Pb3SnS4 in C2/m, (010) surface, 8.3 Å film; HSE; ionization potential: 4.84 eV
In2MnNiO6 in P21/c, (010) surface, 8.0 Å film; HSE; ionization potential: 7.23 eV
TaO2I in Cmcm, two-dimensional crystal, layer number N = 1; TASK; ionization potential: 5.83 eV
InMnI3, film, in (110) orientation,, film thickness ~8 Å, plane indexed on the ordered lattice, Br replacing the outermost I atoms; HSE; ionization potential: 6.31 eV
MoSeTe, Bi substituting for Te in a sheet, 1 in 12; r2SCAN+D3(BJ); ionization potential: 5.05 eV
Au2ZnAt4 (101) surface in I-42m, film thickness 5.7 Å; HSEsol; ionization potential: 5.81 eV
niobium oxide arsenate (100) surface in P4/n, film thickness 9.9 Å; MS0; ionization potential: 7.87 eV
Mo3Re2S7Te3 in Cm, two-dimensional crystal, layer number N = 1; r2SCAN+D3(BJ) (remark: doubtful); ionization potential: 5.22 eV
RbLi2BiCl6 in R-3, (11-20) surface, 13.1 Å film; LDA (remark: doubtful: the cells may differ in a second way, such as a distortion that only some of them made, so their differences needn't come from the stated change); ionization potential: 7.04 eV
RbY2TlS4 (11-20) surface in P-6m2, film thickness 10.0 Å; LDA; ionization potential: 4.42 eV
Ge2Si (100) surface in C2, 8.3 Å layer with hydrogen surface passivation; LDA; ionization potential: 4.79 eV
Cd5S4Te in I-4m2, (100) surface, 6.3 Å film; r²SCAN; ionization potential: 5.43 eV
Hf3TiS5Se3, two-dimensional crystal; HISS; ionization potential: 6.59 eV
RbGeVCl6 (11-20) surface in P312, film thickness 13.0 Å; GGA-PBEsol; ionization potential: 5.07 eV
MgZn2S2Se in Imm2, (100) surface, 5.8 Å film; rev-vdW-DF2; ionization potential: 5.96 eV
KCeSe4 (100) surface in P4/nbm, film thickness 12.5 Å; r²SCAN; ionization potential: 4.03 eV
Ba4PI5 (010) surface in C2/m, film thickness 9.7 Å; optB88-vdW; ionization potential: 3.98 eV
rutile SnO2 in P42/mnm, (101) surface, 5.3 Å film; GGA-PBEsol; ionization potential: 7.39 eV; vs expt.: SnO2 (P42/mnm): ionisation energy = 7.9 eV (valence band maximum relative to vacuum)
silver copper sulfide (100) surface in Pnma, film thickness 11.9 Å; r2SCAN+D3(BJ)-ATM; ionization potential: 3.39 eV
Zn2GaPN4 in I-4, (100) surface, 4.5 Å film; GGA-PBEsol; ionization potential: 5.50 eV
Fr2Se3 (110) surface in Cmc21, film thickness 6.5 Å; HSE; ionization potential: 4.20 eV
HCdOF (010) surface in Pmn21, film thickness 11.0 Å; HSE; ionization potential: 8.00 eV
SnAs in R3m, sheet, 2 layers; HSEsol+SOC; ionization potential: 5.17 eV
YAsS in Pnma, (010) surface, 7.5 Å film; r²SCAN; ionization potential: 5.00 eV
AsP in R-3m, two-dimensional crystal, 2-layer stack; HSEsol (remark: doubtful: this k-mesh is coarse for a metal); ionization potential: 6.15 eV
Ca3TaN3 (001) surface in Cmcm, film thickness 5.1 Å; HISS; ionization potential: 3.51 eV
In2GaP2As in I-4m2, (100) surface, 6.1 Å film; GGA-PBEsol; ionization potential: 5.00 eV
Cd4HgSe5 (100) surface in I-4m2, film thickness 6.5 Å; LDA; ionization potential: 5.65 eV
Sb2SeTe2 in P-1, two-dimensional crystal, 2-layer stack; LDA; ionization potential: 5.18 eV
CaSb (10-10) surface in P63/mmc, film thickness 8.2 Å; HSE; ionization potential: 3.13 eV
GaAlSe3, sheet; HSE; ionization potential: 6.95 eV
AgHS in Aem2, two-dimensional crystal, 4-layer stack; MGGAC; ionization potential: 5.67 eV